Calculated properties

tantalum niobium tungsten sulfide TaNbW₂S₈ (space group P1, #1) by PBE+D3(BJ) => energy of mixing from TaWS4 and NbWS4 in the Cm structure -0.233 meV/atom